Q: What does DFT-r2SCAN give for ScPd₂Al₃ [P6/mmm] (remark: the magnetic order is undecided)?
A: The maximum local moment m_max is 0.09 Bohr magnetons, the magnetic polarization J is 0.01 T, the Fermi-level spin polarization magnitude is 17 % and the min(E_non-FM) − EFM is 3 meV per magnetic atom.

Task: estimate the DFT-r2SCAN result for LiMnN [P2₁/c].
Answer: maximum local moment m_max 2.67 Bohr magnetons, magnetic polarization J 0.00 T, Fermi-level spin polarization magnitude 0.0 % and min(E_non-FM) − EFM -336.3 meV per magnetic atom

Q: What does DFT-r2SCAN give for Sr₂Mn₅As₄F₂ [P4̄m2] (remark: the magnetic order is undecided)?
A: The maximum local moment m_max is 4.24 Bohr magnetons, the magnetic polarization J is 0.23 T and the min(E_non-FM) − EFM is -431 meV per magnetic atom.

Q: What does DFT-r2SCAN give for Li₂Fe₅S₈ [P1]?
A: The maximum local moment m_max is 3.41 Bohr magnetons and the min(E_non-FM) − EFM is -451 meV per magnetic atom.